Calculated properties

compound; case; theory; remark; net s spin on the atom (in its PAW sphere) [electrons]; net p spin on the atom (in its PAW sphere) [electrons]
InGaZnO4 (amorphous, low density, 5.53 g/cm³); "O atom (neighbours In at 2.07 Å (which has 4 O), In at 2.13 Å (5 O), In at 2.13 Å (5 O); 2.58 Å from the defect) at an O vacancy holding one H (charge 0; as H on metal; the missing O was bonded to 3 In and 1 Ga; nearest metals In at 1.9 Å, Zn at 2.1 Å, In at 2.3 Å, Ga at 3.0 Å and Ga at 3.5 Å)"; DFT-r2SCAN; "a learned potential made the glass; this form is never the stable one in HSE06"; 0.010; 0.051